Simulation summary

AlFeCoLi2S5 (space group P1) by the RPA on formation and cohesion (on r2SCAN's orbitals) -> E_coh (RPA) 3.85 eV atom⁻¹
GeTeSe4 (space group Cm) by r2SCAN+rVV10 -> formation energy -0.11 eV atom⁻¹
BiPoONF2 (space group Pmm2), (001) slab by r²SCAN -> surface formation energy 0.13 J m⁻²
PbFe2O4 (space group Ama2) by HSE -> calculated band-gap energy 4.06 eV
K2Hg2O4 (space group Cmmm) by DD-r2SCANH with spin-orbit coupling -> calculated band-gap energy 2.16 eV
SmLaSiO5 (space group I4/mmm) by r²SCAN -> crystallographic density Dx 6.49 g cm⁻³, E_compound − E_competing phases 229 meV/atom [lab value: SmLaSiO5 (P21/c): density 6.1 g/cm³ (solid solution)]
Zn2InN (space group P1) by r²SCAN -> mean atomic volume 15.4 Å³ per atom
ReBa2O3N (space group Immm) by r²SCAN -> formation energy -2.10 eV atom⁻¹
SiPN3 (space group Cc) by AFQMC on cohesion (against r2SCAN) -> cohesive energy correction ΔE_coh from AFQMC 0.05 eV atom⁻¹
LaCaO2 (space group P-3m1) by r²SCAN -> crystallographic density Dx 5.66 g cm⁻³, E_compound − E_competing phases 38 meV/atom, cohesion energy 6.03 eV atom⁻¹, total density of states (TDOS) at EF 0.24 per eV per atom
Mn4Co4Si7PN16 (space group P-4) by r²SCAN -> crystallographic density Dx 4.60 g cm⁻³, E_compound − E_competing phases 50 meV/atom, cohesion energy 5.32 eV atom⁻¹, total density of states (TDOS) at EF 0.26 per eV per atom
CdCr2Te4 (space group Fd-3m) by HSE -> calculated band-gap energy 0.44 eV